| Compound | Space group | Method | Volume [Å³ per atom] |
|---|---|---|---|
| TlCuTe4 | P212121 | r2SCAN+rVV10 | 30.8 |
| TlIn5Se8 | C2/m | r2SCAN+rVV10 | 26.9 |